{"compound": "InGaZnO4 (amorphous)", "system": "O atom (bonded to 3 Ga; 2.96 Å from the defect) at interstitial H (charge +1; as a hydroxyl; nearest metals Ga at 2.4 Å, Ga at 2.5 Å, Zn at 2.7 Å, Ga at 3.0 Å and Ga at 3.1 Å)", "method": "HSE06 on r2SCAN geometries", "remark": "such values missed their lab check; a learned potential made the glass", "oxygen-17 quadrupolar coupling C_Q [MHz]": 4.86}